Crystal & Symmetry & System & Theory & Theoretical band gap [eV] & experiment \\
\hline
La4Y3AlO12 & P-1 & - & HSEsol & 5.84 & - \\
SnH$_3$Br & Cmc2$_1$ & - & GLLB-SC & 6.56 & - \\
H$_2$InCl$_5$ & P1 & lattice fixed to that of H$_2$GaCl$_5$ & r2SCAN+D3(BJ) & 3.96 & - \\
CaAuBi & P63/mmc & - & DFT-HSE06 & 0.00 & - \\
Cs$_2$SiS$_3$ & C2/m & - & PBEsol+D3(BJ) & 2.92 & - \\
NiPt & P2/m & +3% strain applied along the [001] axis & DFT-HSE06 & 0.00 & unstrained Pt0.5Ni0.5 (alloy, disordered fcc, Fm-3m): band gap 0 eV (a metal, no gap) \\
C$_{12}$H$_6$S$_6$ & C2/c & - & PBEsol+D3(BJ) & 0.87 & - \\
K$_4$Cu$_2$AsSb & Amm2 & -2% strain applied along the [100] axis & DFT-HSE06 & 1.77 & - \\